First-principles data

At the r2SCAN+rVV10 level, Sc$_2$TaN$_3$(203) (space group Pnma) shows a workfunction of 2.19 eV.

According to r²SCAN, Nb$_5$Sn(01$\bar{1}$2) (space group P$\bar{3}$m1) has a workfunction of 4.39 eV.

According to PBEsol, the (21-30) surface of ZrTc2 (space group P63/mmc) has a workfunction of 4.10 eV.

According to r2SCAN+rVV10, LuCrB$_4$(021) (space group Cmmm) (spin-unpolarized) has a workfunction of 3.65 eV.

According to r²SCAN, Ti$_3$Ru$_4$Si(11$\bar{2}$3) (space group R$\bar{3}$m) has a workfunction of 4.13 eV.

According to r²SCAN, Sr$_2$ZnSn$_3$(10$\bar{1}$4) (space group P6$_3$/mmc) has a workfunction of 3.76 eV.

At the r²SCAN level, MnSiB(100) (space group P2$_1$/m) shows a workfunction of 3.77 eV.

According to r²SCAN, the (110) surface of Nb3Ni3Ga2 (space group Cmcm) (no spin) has a workfunction of 3.76 eV.

At the r²SCAN level, Mg$_3$CuAu$_4$(110) (space group P4/mmm) shows a workfunction of 4.23 eV.

At the r²SCAN level, the (103) surface of Hf4PdAg (space group P4/mmm) shows a workfunction of 4.03 eV.

At the r²SCAN level, the (021) surface of La3ZnSi3 (space group Cmcm) shows a workfunction of 2.55 eV.

According to r²SCAN, the (0001) surface of Pt3Te2 (space group P-3m1) has a workfunction of 4.66 eV.